DFT (LDA) run on Co3NiCu2 [P4mm], +0.5% biaxial strain in the (001) plane finished: density of states within about 0.2 eV of the Fermi level = 1.014 states/eV per atom, spin polarisation near the Fermi level = -63.64 %, largest spin moment on one atom = 1.535 μB
HSE06+D3 run on monoclinic C4H12Ag2N4O8Pt [#14], at p = 2 GPa finished: calculated band gap = 2.62 eV
r2SCAN0 run on AgCuIn2Te4 [I-4] finished: calculated band gap = 1.73 eV
WC run on rhombohedral In3Al2As5 [#160] (remark: doubtful: it includes the strain energy of another functional's geometry) finished: formation energy = -0.29 eV per atom
r2SCAN+D3(BJ) run on triclinic C14H8Fe2N6O4S4 [#2], at p = 2 GPa finished: largest spin moment on one atom = 1.964 μB
DFT-PBEsol run on Mn2Mo3Pt2Ni3 [P4/mmm], +1% biaxial strain in the (110) plane finished: density of states within about 0.2 eV of the Fermi level = 0.872 states/eV per atom, spin polarisation near the Fermi level = -5.50 %, energy relative to the unstrained cell = 2.352 meV/atom, mean in-plane stress, positive in tension = 2.739 GPa
DFT-PBEsol run on rhombohedral CoAg [#166], +1.6% biaxial strain in (0001), no Poisson relaxation finished: density of states within about 0.2 eV of the Fermi level = 1.179 states/eV per atom, mean Fermi velocity = 3.122 10⁵ m/s, spin polarisation near the Fermi level = -75.05 %, largest spin moment on one atom = 1.784 μB, magnetocrystalline anisotropy per volume (positive for an easy axis) = -1.072 MJ/m³, orbital moment of the most magnetic element = 0.104 μB
OFR2 run on orthorhombic CoPdZrSi2 [#22] finished: calculated band gap = 0.00 eV
DFT (r2SCAN) run on manganese aluminum boride MAB phase [#65], +2% [001] uniaxial strain, lateral dimensions fixed finished: net magnetic moment = 0.20 μB per atom
PBEsol+U+SOC run on trigonal RbFeO6I [#149], at p = 20 GPa finished: largest spin moment on one atom = 1.982 μB, largest orbital moment on one atom, in size = 0.006 μB
DFT-PBEsol run on tetragonal MgHg2ZnTe4 [#82] finished: shear modulus (Hill average) = 15.24 GPa, Young's modulus (Hill average) = 40.79 GPa, elastic constant C11 = 53.79 GPa, elastic constant C12 = 35.75 GPa, elastic constant C13 = 36.07 GPa
hybrid DFT (HSE06) run on trigonal BScN2 [#164] finished: calculated band gap = 1.10 eV
hybrid DFT (HSE06) run on monoclinic Ta2V2CrRh [#8] finished: calculated band gap = 0.00 eV
DFT (r2SCAN) run on Cu2AlBSe4 [I-4] (remark: without LO-TO splitting) finished: highest zone-center phonon frequency = 541 cm⁻¹
SCAN+rVV10 run on hexagonal Mn6Ge2P [#189], FM (remark: doubtful: it relaxed to a cell whose proportions differ from the given one's by over 8%) finished: formation energy = -0.34 eV per atom
DFT-PBEsol run on monoclinic Au2CdSiS3Se [#8] finished: hole mass (harmonic mean over directions) = 0.414 m_e, shear modulus (Hill average) = 15.14 GPa, Young's modulus (Hill average) = 41.15 GPa, median energy of the optical transitions = 4.141 eV, Poisson's ratio (Hill average) = 0.359
DFT-PBEsol run on cubic Yb3PbC [#221] (remark: doubtful: two programs disagree under PBEsol) finished: density of states within about 0.2 eV of the Fermi level = 1.426 states/eV per atom
MACE-MPA-0 (machine-learned potential) run on ZrWCoSi2 [I-4m2] finished: shear modulus (Hill average) = 34.07 GPa, Young's modulus (Hill average) = 95.61 GPa, elastic constant C11 = 173.6 GPa, elastic constant C12 = 163.4 GPa, elastic constant C13 = 140.2 GPa, elastic constant C33 = 261.4 GPa
DFT-PBEsol run on monoclinic AlIn2GaP3Sb [#6], +1.6% biaxial strain in (001), no Poisson relaxation finished: calculated band gap = 0.31 eV
DFT (r2SCAN) run on BaPtTeS6 [P312] finished: lattice constant a = 6.292 Å, lattice constant c = 6.967 Å, density = 4.536 g/cm³, mean distance to the nearest neighbour = 2.471 Å
DFT (LDA) run on orthorhombic Hf4InGa [#65], +2.4% [010] uniaxial strain, lateral dimensions fixed finished: density of states within about 0.2 eV of the Fermi level = 0.440 states/eV per atom
DFT (r2SCAN) run on tetragonal Ca2Ir4InGe3 [#115] finished: lattice constant a = 4.208 Å, lattice constant c = 10.55 Å, density = 10.50 g/cm³, mean distance to the nearest neighbour = 2.630 Å, shortest distance from Ca to its first shell of neighbours = 3.207 Å, longest distance from Ca to its first shell of neighbours = 3.454 Å
PBEsol+SOC run on tetragonal NbCo3 [#139], at p = 6 GPa finished: net magnetic moment = 0.43 μB per atom [experiment: NbCo3 (C15, Fd-3m) at ambient pressure: saturation moment per atom = 0.128 μB]
TASK run on tetragonal Ba2YAuO6 [#123], ordering with P4/mmm symmetry, 67% of pairs unlike (remark: doubtful) finished: density of states within about 0.4 eV of the Fermi level = 0.662 states/eV per atom